Simulation summary

RbK2OI in P4/mmm by HSE06 → calculated energy gap 2.0 eV
Bi3O2(PO4)2 in P-1 by r2SCAN → magnetic moment per atom 0.0 μ_B/atom
NaGdTe4 in P4/nbm by r2SCAN+rVV10 shifted to the HSE06 gap → refractive index extrapolated to infinite wavelength 3.30, optical dielectric constant 10.9, index of refraction n for 589 nm light 4.17, optical birefringence (λ → ∞) 1.018, 589 nm birefringence 2.064, direct absorption edge (α = 1 μm⁻¹) 1.60 eV
La2Ag3AuSn4 in P-4m2 by r2SCAN → interband imaginary permittivity ε″ at 0.5 eV 53, interband imaginary permittivity ε″ at 0.75 eV 27, interband imaginary permittivity ε″ at 1 eV 24, interband imaginary permittivity ε″ at 1.25 eV 24, interband imaginary permittivity ε″ at 1.5 eV 23, interband imaginary permittivity ε″ at 2 eV 19
LiSnSbCl6 in P312 by r2SCAN+rVV10 → tin 5s occupation number per atom 1.9, occupied Sn 5s band center relative to the valence band maximum -5.00 eV, tin 5p occupation number per atom 1.3, antimony 5s occupation number per atom 2.0, occupied Sb 5s band center relative to the valence band maximum -7.73 eV, antimony 5p occupation number per atom 1.9
TiTaRhPt in I-4m2 by r2SCAN → interband imaginary permittivity ε″ at 3 eV 20, interband imaginary permittivity ε″ at 5 eV 11
SrScIn in P63/mmc by r2SCAN → mean Sr Bader volume 21.2 Å3, mean Sc Bader volume 18.4 Å3, mean In Bader volume 50.5 Å3
Ca2PtZn3Ge4 in P-4m2 by r2SCAN → interband imaginary permittivity ε″ at 3 eV 16, interband imaginary permittivity ε″ at 5 eV 8.0